Within AM05, Ti2FeCoAl8 (space group I4/mmm) is found to have a magnetic moment of 0.1 μ_B/atom. Within DFT (r2SCAN), Cs2GaScO4 (space group P2/m) is found to have an E_f of -2.2 eV/atom.